{"compound": "WO₂(SeO₃)", "space_group": "Cc, #9", "method": "DFT (r2SCAN)", "highest polar longitudinal frequency [cm-1]": 1043}